First-principles data

Calculations on an Au atom occupying an Y lattice site (site 4 of 4) in rhombohedral Y4Ba3O9 (R3) (25% Au substitution) with RS-DDH yield a calculated energy separation between the highest filled and lowest empty states of 2.996 eV, a M_tot per cell of 2 μ_B and a maximum atom-resolved spin moment of 0.930 μ_B.

With r²SCAN, we obtain for a neutral missing Te atom (site 1 of 2) in rhombohedral InScTe2 (R3m) (28-atom supercell) (remark: doubtful: the average over energy may be far from the value at the Fermi level itself, and can even change the other way) an electronic density of states near the Fermi level (within about 0.4 eV) of 0.197 states/eV per atom.

Calculations on monoclinic ordered Ga2Se1.5Te1.5 (010) (Cm) (6.1 Å thin film) with WC yield an IP of 5.25 eV.

Calculations on tetragonal GaIn2P2As (100) (I-4m2) (4.1 Å thin film) with HSEsol yield a calculated minimum direct band gap of 1.927 eV.

With r2SCAN+D3(BJ)-ATM, we obtain for Al substituting for Ge (site 1 of 2) in CuGe2As3 (Cc) (1 in 12) an energy of substitution of -0.92 eV.

Calculations on a neutral missing Ga atom in tetragonal GaNiNb4 (P4/mcc) (24-atom supercell, referenced to the pure elements) with HSE (remark: doubtful: it includes the strain energy of another functional's geometry) yield a formation enthalpy of 3.55 eV.

With HSE, we obtain for tetragonal ordered InAs0.5Sb0.5 (100) (P4/nmm) (5.7 Å thin film) (remark: doubtful: it includes the strain energy of another functional's geometry) a surface energy per unit area of 0.25 J/m^2.

Calculations on hexagonal CrBa3N3 (0001) (P63/m) (10.8 Å thin film) with HSE yield a calculated energy band gap of 0.35 eV.